DFT results

ZnO (space group P6_3mc) doped with 8.8×10²⁰ cm⁻³ of Mo replacing 2.08% of the Zn atoms, neutral dopants arranged periodically, fixed undoped r2SCAN cell, without spin-orbit interaction by LAK on r²SCAN geometries (remark: not checked against measurements) -> dopant scattering potential for electrons (rms matrix element times cell volume, between states 0.60 Å⁻¹ apart and 1.05 eV from the band edge) 20 eV Å³
SnO<sub>2</sub> (P42/mnm) heavily doped with Sb to 1.1×10²¹ cm⁻³ (4.17% substitution of Sn), neutral dopants arranged periodically, fixed undoped r2SCAN cell, without spin-orbit interaction by r2SCAN (remark: not checked against measurements) -> dopant scattering potential for electrons (rms matrix element times cell volume, between states 0.65 Å⁻¹ apart and 1.50 eV from the band edge) 92 eV Å³
ZnO (space group P6_3mc) doped with 5.9×10²⁰ cm⁻³ of Si replacing 1.39% of the Zn atoms, neutral dopants arranged periodically, fixed undoped r2SCAN cell, without spin-orbit interaction by TASK on r²SCAN geometries (remark: not checked against measurements) -> dopant scattering potential for electrons (rms matrix element times cell volume, between states 0.40 Å⁻¹ apart and 0.54 eV from the band edge) 130 eV Å³
hexagonal ZnO (P63mc) with B substituting for 6.25% of the Zn atoms (2.6×10²¹ cm⁻³), neutral dopants in a periodic supercell, undoped r2SCAN lattice parameters, without SOC by LAK on r²SCAN geometries (remark: not checked against measurements) -> dopant scattering potential for electrons (rms matrix element times cell volume, between states 0.60 Å⁻¹ apart and 1.05 eV from the band edge) 70 eV Å³
Hf-doped β-Ga<sub>2</sub>O<sub>3</sub> (C2/m, 1.67% of Ga sites substituted, 6.3×10²⁰ cm⁻³), ordered neutral dopants, site CN = 6 (O neighbors), undoped-host lattice (r2SCAN), w/o SOC by LAK on r²SCAN geometries (remark: not checked against measurements) -> dopant scattering potential for electrons (rms matrix element times cell volume, between states 0.56 Å⁻¹ apart and 0.92 eV from the band edge) 10 eV Å³
SnO<sub>2</sub> (P42/mnm) heavily doped with S to 1.1×10²¹ cm⁻³ (2.08% substitution of O), periodic array of neutral dopants, at the undoped r2SCAN lattice, site symmetry m, no spin-orbit coupling by r2SCAN (remark: not checked against measurements; another form is close in energy, and other methods may prefer it) -> dopant scattering potential for electrons (rms matrix element times cell volume, between states 0.65 Å⁻¹ apart and 1.50 eV from the band edge) 19 eV Å³
crystalline InAs (F-43m) containing 6.25 Se_As impurities per hundred As sites (1.1×10²¹ cm⁻³), neutral dopants in a periodic supercell, lattice constants fixed at the undoped r2SCAN+rVV10 values, without SOC by r2SCAN (remark: not checked against measurements) -> dopant scattering potential for electrons (rms matrix element times cell volume, between states 1.03 Å⁻¹ apart and 1.19 eV from the band edge) 39 eV Å³
F-43m SiGe host with antimony incorporated at 3.12% of the silicon lattice positions (7.3×10²⁰ cm⁻³), periodically doped ordered alloy, neutral impurities, r2SCAN cell parameters from before doping, excluding SOC by HSE06 on r²SCAN geometries (remark: not checked against measurements) -> dopant scattering potential for electrons (rms matrix element times cell volume, between states 0.57 Å⁻¹ apart and 0.04 eV from the band edge) 6 eV Å³
3C-SiC:Sb (F-43m, 1.56% of C sites, [Sb] = 7.6×10²⁰ cm⁻³), neutral dopants arranged periodically, fixed undoped r2SCAN cell, without spin-orbit interaction by TASK on r²SCAN geometries (remark: not checked against measurements) -> dopant scattering potential for electrons (rms matrix element times cell volume, between states 1.44 Å⁻¹ apart and 0.00 eV from the band edge) 160 eV Å³
InGaZnO<sub>4</sub>:H (R3m) at a doping concentration of 7.7×10²⁰ cm⁻³ (1.56% of O replaced), crystal with Ga and Zn in separate layers, periodic array of neutral dopants, site beside 1 Ga and 3 Zn, at the undoped r2SCAN lattice, no spin-orbit coupling by r2SCAN (remark: not checked against measurements) -> dopant scattering potential for electrons (rms matrix element times cell volume, between states 0.60 Å⁻¹ apart and 1.09 eV from the band edge) 120 eV Å³
As-substituted Si<sub>3</sub>Ge (P-4m2, 2.08% of Ge atoms replaced, dopant density 2.5×10²⁰ cm⁻³), periodically doped ordered alloy, neutral impurities, r2SCAN cell parameters from before doping, excluding SOC by TASK on r²SCAN geometries (remark: not checked against measurements) -> dopant scattering potential for electrons (rms matrix element times cell volume, between states 0.38 Å⁻¹ apart and 0.18 eV from the band edge) 97 eV Å³
SnO<sub>2</sub> (P42/mnm) doped on the O site at an atomic ratio F/(F + O) = 1.04% (5.7×10²⁰ cm⁻³), neutral dopants arranged periodically, fixed undoped r2SCAN cell, without spin-orbit interaction by LAK on r²SCAN geometries (remark: not checked against measurements) -> dopant scattering potential for electrons (rms matrix element times cell volume, between states 0.57 Å⁻¹ apart and 1.07 eV from the band edge) 79 eV Å³
Sn-substituted Si<sub>3</sub>Ge (P-4m2, 2.08% of Ge atoms replaced, dopant density 2.5×10²⁰ cm⁻³), periodically doped ordered alloy, neutral impurities, r2SCAN cell parameters from before doping, excluding SOC by LAK on r²SCAN geometries (remark: not checked against measurements) -> dopant scattering potential for electrons (rms matrix element times cell volume, between states 0.38 Å⁻¹ apart and 0.18 eV from the band edge) 16 eV Å³
GaN (space group P6_3mc) doped with 6.1×10²⁰ cm⁻³ of Si replacing 1.39% of the Ga atoms, neutral dopants arranged periodically, fixed undoped r2SCAN cell, without spin-orbit interaction by r2SCAN (remark: not checked against measurements) -> dopant scattering potential for electrons (rms matrix element times cell volume, between states 0.40 Å⁻¹ apart and 0.65 eV from the band edge) 53 eV Å³
F-43m InP host with selenium incorporated at 3.7% of the phosphorus lattice positions (7.3×10²⁰ cm⁻³), neutral dopants in a periodic supercell, lattice constants fixed at the undoped r2SCAN+rVV10 values, without SOC by HSE06 on r²SCAN geometries (remark: not checked against measurements) -> dopant scattering potential for electrons (rms matrix element times cell volume, between states 0.62 Å⁻¹ apart and 0.83 eV from the band edge) 84 eV Å³
P63mc GaN containing 2.7×10²¹ cm⁻³ of Ge_Ga substitutional defects (6.25% of Ga sites), neutral dopants arranged periodically, fixed undoped r2SCAN cell, without spin-orbit interaction by TASK on r²SCAN geometries (remark: not checked against measurements) -> dopant scattering potential for electrons (rms matrix element times cell volume, between states 0.61 Å⁻¹ apart and 1.21 eV from the band edge) 93 eV Å³